First-principles data

r2SCAN+rVV10 run on bare W(110) slab, surface W atom (bonded to 10 W, and to 2 C of the adsorbate; level with the adsorbate-free surface's top heavy atom) beside the adsorbed product of the step W(CO)6 → W(CO)5* + CO*, 0.88 nm⁻² coverage (remark: the product may have lower forms) finished: lower end of the W–W bond-length range = 2.67 Å, largest bond length d(W–W) = 3.32 Å, minimum substrate–adsorbate bond length d(W–C) = 2.10 Å, d_max(W–C) to the adsorbate = 2.38 Å